DFT results

the reaction MoH2(EtCp)2* → MoH2(EtCp)* + (EtCp)* on Mo(110)
functional: harmonic transition-state theory on optB88-vdW//rev-vdW-DF2
remark: the same calculation in rev-vdW-DF2 missed its lab check on barriers; an adsorbate's ring lies on the surface, and has nearly left its metal; it probably has a faster way to split
log10 of the forward rate constant in s⁻¹ (200 °C): 9.7
log10 of the forward rate constant in s⁻¹ (300 °C): 10.2
log10 of the forward rate constant in s⁻¹ (400 °C): 10.6

cleavage of adsorbed SiHCl$_3$ to adsorbed SiCl$_3$ plus adsorbed H on Ni-terminated δ-Ni$_2$Si(100) (b < a < c) precovered to 22.9 Ni per nm², 1.05 nm² surface supercell
functional: harmonic transition-state theory on rev-vdW-DF2
remark: this method missed its lab check on clean surfaces' barriers; an adsorbed state may be short-lived; it may split as it lands; the saddle is mainly another motion than the bond's breaking; may be too fast, as any rise to the separated fragments isn't counted
log10 of the forward rate constant in s⁻¹ (200 °C): 12.4
log10 of the forward rate constant in s⁻¹ (300 °C): 12.4
log10 of the forward rate constant in s⁻¹ (400 °C): 12.4